{"formula": "Sc2HfIr3", "sg": "P4/mmm", "xc": "LDA", "computed bandgap [eV]": 0.00}